Simulation summary

HF-modified AlN(0001) (4.0 HF adsorbed per nm², top Al initially 75% OH-capped and 25% H₂O-capped), 1.00 nm² cell; HSE06//r²SCAN+rVV10 (remark: a rebuilt layer, which a real surface needn't reach; the polar slab has an unscreened field; the starting surface has a lower form); energy of the highest occupied electronic state in the slab's upper half, with the vacuum level at zero -7.43 eV
monoclinic HfO2 (P21/c), Ca on Hf's site next to Ta on Hf's site, charge -2, spin 1/2, about C1 symmetry, nucleus: Ta with 7 O at 1.96 to 2.26 Å, part of the defect and with the most spin; HSE06; atomic spin population (Voronoi partitioning) 0.668 electrons; s contribution to the site's PAW-sphere spin magnetisation 0.080 electrons; PAW-sphere p spin population of the atom 0.001 electrons; N_d↑ − N_d↓ in the atom's PAW sphere 0.661 electrons; f-orbital spin population in the atom's PAW sphere 0.001 electrons